formula  space group  method  result
I-copper tungsten selenide  -  r²SCAN+rVV10  field gradient Vzz (Cu) 1.61 ×10²¹ V/m²; field gradient's asymmetry (Cu) 0.87; quadrupole coupling size (Cu) 8.57 MHz; highest NQR line (Cu) 4.80 MHz; field gradient Vzz (W) 4.62 ×10²¹ V/m²; field gradient's asymmetry (W) 0.00
Sc5HfCu6  Cmmm  r²SCAN  field gradient Vzz (Hf) 1.11 ×10²¹ V/m²; field gradient's asymmetry (Hf) 0.97; quadrupole coupling size (Hf) 90.3 MHz; highest NQR line (Hf) 17.4 MHz